r2SCAN+rVV10 predicts that La/Nb-codoped ZrO2 in the antipolar Pbca phase, 6.25 cation% La and 6.25 cation% Nb (epitaxially strained to the (001) plane of the polar phase at -2% biaxial strain, in its own lowest-energy orientation, single Zr28La2Nb2O64 SQS) has an average AIM (Bader) charge of La of 2.15 e, an average AIM (Bader) charge of Zr of 2.69 e, an average AIM (Bader) charge of Nb of 2.88 e and an average AIM (Bader) charge of O of -1.33 e.